compound	symmetry	functional	remark	energy per atom referenced to the Cmc21-ordered phase with 44% unlike pairs [meV per atom]
Ga2AlP3	Cm	r2SCAN meta-GGA	doubtful: it includes the strain energy of another functional's geometry	0.004